Task: estimate the rev-vdW-DF2 result for an ordered monolayer of the thiol C8H18S (R-SH → RS* + ½ H2, R = octyl) on bare Mo(110) (4.09 molecules per nm², 2 per cell) (remark: this kind of calculation missed its lab check; such changes were mostly too negative).
Answer: change in work function after coating (Δφ) -1.96 eV

Q: What does transition-state theory on optB88-vdW//r2SCAN+rVV10 give for HfI4 adsorbed on bare cubic TaN(100), distorted (1.54 nm² cell, gas at 10 Pa) (remark: not checked against measurements; a structure isn't fully relaxed; its electronic state is in doubt; the ideal slab's distortion is peculiar to this cell)?
A: The log10 of the equilibrium fractional coverage of the molecular (non-dissociated) precursor state at 250 °C, ignoring its reactions is 0.0.

Q: What does r2SCAN+rVV10 give for a surface O atom (bonded to 4 Hf; 3.1 Å below the surface's top heavy atom; one of 3 alike) of chlorinated monoclinic HfO2(-111), with 2.3 terminal Cl and 6.9 bridging Cl per nm²?
A: The min. O-Hf bond distance is 2.08 Å and the maximum O–Hf bond length is 2.31 Å.

Q: What does HSE06 give for a Re dopant on a Ga site in IGZO [#10] (Ga and Zn ordered in rows, charge +3, spin 1/2, about Cs symmetry, nucleus: O with 1 Re at 1.87 Å and 3 In at 2.34 to 2.38 Å, 1.87 Å from the atom with the most spin)?
A: The p-orbital spin population in the atom's PAW sphere is 0.052 electrons.

Q: What does CCSD(T)//ωB97X-D3(BJ) give for the ionizing collision of an electron with a free OsOCl2 molecule producing OsCl2 + O⁺ + 2e (remark: not checked against measurements; a large triples correction)?
A: The thermodynamic threshold energy at 0 K is 19.22 eV.

Task: estimate the ωB97M-V//r2SCAN+rVV10 result for HCl on the Ge(100)-(2×1):H surface, one H on every dimer atom (molecular adsorption, coverage 0.78 nm⁻²) (remark: not checked against measurements).
Answer: electronic adsorption energy ΔE_ads, exothermic negative -0.22 eV

Q: What does r2SCAN molecular dynamics give for one impact of a neutral 25 eV Ar atom on pristine tungsten (110) surface (target at 0 K, bombarded at normal incidence, line of incidence 1.57 and 1.69 Å from two W atoms in the top surface plane, depth zero at the highest host atom, negative on the vacuum side) (remark: one trajectory, not a mean)?
A: The total kinetic energy of the slab atoms after 1.2 fs is 0.00 eV, the total kinetic energy of the slab atoms after 7.1 fs is 0.00 eV, the total kinetic energy of the slab atoms after 13 fs is 0.00 eV, the total kinetic energy of the slab atoms after 19.1 fs is 0.01 eV, the total kinetic energy of the slab atoms after 25.4 fs is 0.05 eV and the total kinetic energy of the slab atoms after 33 fs is 0.95 eV.

Task: estimate the r2SCAN+rVV10 result for Au cluster with 2 atoms on Pt(111) (without surface reaction) (remark: this method missed its lab check; the program warned about an electronic state).
Answer: energy of the heaped or upright form less the flat-lying form 1.58 eV

Q: What does r2SCAN + SOC + Boltzmann transport with a constant relaxation time give for AuCu3-type MgPd3 (r2SCAN lattice parameters and atomic positions) (remark: the same calculation in r2SCAN missed its lab check on Hall coefficients for a constant mean free path)?
A: The normal Hall coefficient at 295 K (low field, negative for n-type conduction) is -1.61 ×10⁻¹⁰ m³/C.

Q: What does r2SCAN give for an O atom (bonded to 4 In; 2.98 Å from the defect) (the higher in shift of 2 such) at an O vacancy holding one H (charge +1; as H on metal; the missing O was bonded to 3 In; nearest metals In at 2.3 Å, In at 2.7 Å, In at 2.8 Å, In at 2.8 Å and In at 3.6 Å) in am-In2O3 (remark: not checked against measurements; a learned potential made the glass; without the cell's charged background, about 0.2 eV higher per unit of positive charge; with the core hole its sign may differ)?
A: The ΔEB(O 1s, initial state) with respect to the pristine-film O average is 0.26 eV and the initial-state oxygen 1s core-electron binding energy minus that of the same atom without the defect is -0.05 eV.

Q: What does harmonic transition-state theory on r2SCAN+rVV10//rev-vdW-DF2 give for B2* dissociation into 2 B* on the Ni/Si-terminated NiSi(111) surface (remark: the same calculation in rev-vdW-DF2 missed its lab check on barriers; the saddle has no imaginary mode on a rigid slab; the barrier may be too low, as DFT didn't follow the whole path)?
A: The log10 of the forward rate coefficient in s⁻¹ at 200 °C is 8.2, the log10 of the forward rate coefficient in s⁻¹ at 300 °C is 9.0, the log10 of the forward rate coefficient in s⁻¹ at 400 °C is 9.5 and the log10 of the site-normalized backward rate constant in s⁻¹ at unit coverages, 300 °C is 3.0.

Task: estimate the r2SCAN result for a Zn atom (neighbours O at 1.92, 1.94, 1.97 and 2.17 Å; nearest metal Ga at 2.91 Å; 2.41 Å from the defect) at interstitial H (charge +1; as a hydroxyl; nearest metals Zn at 2.3 Å, Zn at 2.4 Å, Ga at 2.5 Å, Zn at 2.5 Å and Zn at 2.6 Å) in amorphous Ga-Zn oxide (Ga:Zn = 1:2) (remark: not checked against measurements; a learned potential made the glass; without the cell's charged background, about 0.2 eV higher per unit of positive charge; with the core hole its sign may differ).
Answer: ΔEB(Zn 1s, initial state) with respect to the pristine-film Zn average 0.62 eV and initial-state zinc 1s core-electron binding energy minus that of the same atom without the defect 0.39 eV

Task: estimate the CCSD(T)//ωB97X-D3(BJ) result for the gas-phase oxidative addition Ir(EtCp) + CH4 → IrH(EtCp)(CH3) (remark: the same calculation in ωB97M-V missed its lab check on activation energies; strong spin-orbit coupling is left out; its basis overbinds saddles with such heavy atoms, so the barrier is probably too low).
Answer: enthalpy of the singlet transition state for step 2 of 2 relative to the separated reactants at 298 K -73.1 kJ mol⁻¹

Q: What does LDA on r2SCAN+rVV10 geometries give for an unsupported 4-cation-layer (101) slab cleaved from ferroelectric o-ZrO2 (Pca21) (polarization along the c axis, (1×2) surface cell, 1 O²⁻ added to the positive side and 1 removed from the negative side per 74 Å²) (remark: not checked against measurements)?
A: The energy of the uncleaved crystal above the bulk monoclinic phase (space group P21/c) is 40.1 meV per cation.

Q: What does r2SCAN-D4//ωB97X-D3(BJ) give for the gas-phase dissociation Ga(CH2Ph)Cl2 → Ga(CH2Ph)Cl + Cl (remark: not checked against measurements)?
A: The bond dissociation energy at 0 K is 4.22 eV.

Task: estimate the B3LYP-D4/C-PCM result for the first transition state in the aqueous cleavage of the Si-O bond of Si(OH)3-OAl(OH)2(H2O) (a cluster model of a silicate of Al) by F⁻ (3 further explicit waters, etchant at 1 mol/L, associative path; at this point: Si-F forms).
Answer: Si-O bond distance (bond to the leaving group) 1.700 Å, magnitude of the imaginary wavenumber 177 cm^-1, d(Si–F) of the forming bond 2.202 Å and angle θ between the incipient bond and the bond to the leaving group (LG) 82 °